DFT (LDA) predicts that Cu2AuAg6Sn3 (C2/m) (remark: doubtful: it includes the strain energy of another functional's geometry) has a mixing energy relative to AuAg2Sn and CuAg2Sn in the P4/mmm structure of 6.446 meV per atom.